{"compound": "triclinic NaHS4", "space_group": "No. 2", "method": "r2SCAN+rVV10 shifted to the HSE06 gap", "static index of refraction (electronic only)": 2.24, "electronic contribution to the dielectric constant": 5.02, "589 nm refractive index": 2.93, "long-wavelength Δn": 0.622, "optical anisotropy Δn (589 nm)": 1.940, "direct-transition absorption onset at α = 1 × 10⁴ cm⁻¹ [eV]": 1.77}
{"compound": "tetragonal AgCuAl2Se4", "space_group": "No. 121", "method": "r2SCAN shifted to the HSE06 gap", "static index of refraction (electronic only)": 2.49, "electronic contribution to the dielectric constant": 6.19, "589 nm refractive index": 2.67, "long-wavelength Δn": 0.069, "optical anisotropy Δn (589 nm)": 0.125, "direct-transition absorption onset at α = 1 × 10⁴ cm⁻¹ [eV]": 1.80}
{"compound": "orthorhombic CuAuIn2S4", "space_group": "No. 42", "method": "r2SCAN shifted to the HSE06 gap", "static index of refraction (electronic only)": 2.62, "electronic contribution to the dielectric constant": 6.88, "589 nm refractive index": 2.96, "long-wavelength Δn": 0.224, "optical anisotropy Δn (589 nm)": 0.388, "direct-transition absorption onset at α = 1 × 10⁴ cm⁻¹ [eV]": 1.87}
{"compound": "trigonal MgCoTeO6", "space_group": "No. 149", "method": "r2SCAN+U shifted to the HSE06 gap", "static index of refraction (electronic only)": 2.23, "electronic contribution to the dielectric constant": 4.98, "589 nm refractive index": 2.39, "long-wavelength Δn": 0.250, "optical anisotropy Δn (589 nm)": 0.320, "direct-transition absorption onset at α = 1 × 10⁴ cm⁻¹ [eV]": 2.79}